Calculated properties

## Pd2Se3S (P21)
rev-vdW-DF2 results
remark: doubtful
density of states within about 0.4 eV of the Fermi level: 0.222 states/eV per atom

## nickel aluminum germanide (Ni7Al2Ge2) (P-6m2, hexagonal)
DFT-LDA results
density of states within about 0.4 eV of the Fermi level: 0.513 states/eV per atom

## tungsten zirconium selenide (W3ZrSe8) (Pmm2, orthorhombic)
r²SCAN+rVV10 results
density of states within about 0.4 eV of the Fermi level: 0.264 states/eV per atom

## IrPtCu2Al8 intermetallic (C222, orthorhombic)
GGA-PBEsol results
density of states within about 0.4 eV of the Fermi level: 0.395 states/eV per atom

## Td-WTe2, +1% [010] uniaxial strain
GGA-PBE results
density of states within about 0.4 eV of the Fermi level: 0.298 states/eV per atom

## PtHf (P4/mmm)
r²SCAN results
density of states within about 0.4 eV of the Fermi level: 0.820 states/eV per atom

## hafnium zirconium titanium silicide (HfZrTi2Si8) (C222, orthorhombic)
GGA-PBEsol results
density of states within about 0.4 eV of the Fermi level: 0.342 states/eV per atom

## titanium tungsten iridium silicide (Ti4W3IrSi8) (Pm, monoclinic), at 4 gigapascals
GGA-PBEsol results
density of states within about 0.4 eV of the Fermi level: 0.617 states/eV per atom

## nickel silicide (Ni7Si4) (P-6m2, hexagonal), +0.5% (0001) biaxial strain
DFT-LDA results
density of states within about 0.4 eV of the Fermi level: 0.470 states/eV per atom
energy relative to the unstrained cell: 0.910 meV/atom
mean in-plane stress, positive in tension: 2.559 GPa

## Mg10ZnPb (P-62m)
GGA-PBEsol results
density of states within about 0.4 eV of the Fermi level: 0.389 states/eV per atom

## Pt2Co2SiGe (Pm, monoclinic)
vdW-DF-cx results
density of states within about 0.4 eV of the Fermi level: 0.684 states/eV per atom
spin polarisation near the Fermi level: -29.38 %
largest spin moment on one atom: 0.764 μB

## Y2Al2GeSi (C2/m), +3% biaxial strain in the (100) plane
r²SCAN results
density of states within about 0.4 eV of the Fermi level: 0.280 states/eV per atom

## Ru2RhCo (Pmm2), +3% biaxial strain in the (001) plane
r²SCAN results
density of states within about 0.4 eV of the Fermi level: 1.091 states/eV per atom
largest spin moment on one atom: 1.918 μB

## Ta2MoCo9 intermetallic (R3m, rhombohedral), -1.6% (0001) biaxial strain
DFT-LDA results
density of states within about 0.4 eV of the Fermi level: 0.942 states/eV per atom
energy relative to the unstrained cell: 11.62 meV/atom
mean in-plane stress, positive in tension: -10.89 GPa

## nickel aluminum silicide (Ni7Al2Si2) (P-6m2, hexagonal)
r²SCAN results
density of states within about 0.4 eV of the Fermi level: 0.468 states/eV per atom

## nickel manganese selenide (NiMn2Se4) (Fd-3m, cubic)
DFT-LDA results
remark: doubtful
density of states within about 0.4 eV of the Fermi level: 0.625 states/eV per atom
spin polarisation near the Fermi level: 10.34 %
largest spin moment on one atom: 3.273 μB